Computed values

Ga3N2P [Imm2, No. 44]; r²SCAN; energy of formation -0.43 eV/atom
TiWNiCu [P4mm, No. 99]; PET-OMat-S (machine-learned potential); energy of formation 0.01 eV/atom
BaAl2Se4 [Cccm]; PET-MAD-S 1.6 (machine-learned potential); energy of formation -1.54 eV/atom
Fe12Ga3Ge [Imm2, No. 44]; r²SCAN (remark: doubtful: it includes the strain energy of another functional's geometry); energy of formation -0.08 eV/atom
TiPdAu2 [Pmmn, No. 59]; HSE (remark: doubtful: it includes the strain energy of another functional's geometry); energy of formation -0.49 eV/atom
Ba3Bi2S8 [P-3m1, No. 164]; GGA-PBEsol; energy of formation -0.88 eV/atom
PtSn2V2Se10 [Cm, No. 8]; rVV10 (remark: doubtful); energy of formation -0.39 eV/atom
Al4ZrTi2O12 [R-3, No. 148]; SevenNet-l3i5 (machine-learned potential); energy of formation -3.03 eV/atom
Ag2SiO3 (silver metasilicate) [Pmmn, No. 59]; r²SCAN; energy of formation -1.48 eV/atom
In2Ga3P4As [Imm2]; GGA-PBEsol; energy of formation -0.29 eV/atom
Ti3Mo3Al2 [R32, No. 155]; r²SCAN+SOC (remark: doubtful: it includes the strain energy of another functional's geometry); energy of formation -0.29 eV/atom
Sr2Cu3O5 [Cmmm, No. 65]; r²SCAN; energy of formation -1.68 eV/atom
Mg2NbN3 [C2/c, No. 15]; TPSS; energy of formation -1.08 eV/atom
Ag7In3 [C2/m, No. 12]; GGA-PBEsol; energy of formation -0.05 eV/atom
CaRu4Ge6 [I-42m, No. 121]; vdW-DF3-opt1 (remark: doubtful: it includes the strain energy of another functional's geometry); energy of formation -0.33 eV/atom
BeZnGe2As4 [I-42m, No. 121]; GGA-PBEsol; energy of formation -0.13 eV/atom